First-principles data

Task: estimate the HSE06 result for SnGa2O4 [Ama2].
Answer: computed largest gap near EF 4.156 eV and computed E_LUMO − E_HOMO 4.156 eV